Computed values

Within r2SCAN+rVV10, the reaction O-H* + Cu(hfac)(vtms) → O-Cu(vtms)* + Hhfac (first ligand exchange; vtms = vinyltrimethylsilane) on hydroxylated monoclinic-phase HfO₂ (-111), OH site density 2.3 per nm² terminal plus 2.3 per nm² bridging (1.31 nm² simulation cell) (remark: a bond of the adsorbed molecule has already changed; other bonds change too) is found to have a zero-point correction to the adsorption energy before reaction of 0.04 eV.

The etch step (*O)3Si(OH) + HF(g) + HF(g) → (*O)3SiF + HF(g) + H2O(g) (HF replacing OH, with a second HF as the proton's relay) on hydroxylated α-cristobalite SiO₂(101) with 4.9 single silanols per nm² (in-plane supercell area: 1.63 nm2) was studied in RPBE//r2SCAN+rVV10 (remark: not checked against measurements), where its co-adsorption energy of both molecules before reaction (negative if bound) equals -0.78 eV.

The band of the antisymmetric Si-C stretch of CH3 bonded to Si (mixed with the rock of CH3 bonded to Si; one mode per cell) at the reacting site after the step SiMe3Cl → SiMe3* + Cl* on bare α-Al₂O₃(0001) slab (slab model with a cell area of 1.4 nm²) was studied in r2SCAN+rVV10 (remark: such values missed their lab check in r2SCAN+rVV10; other bonds also changed, which the equation doesn't show; the product may have lower forms), where its harmonic wavenumber equals 695 cm-1.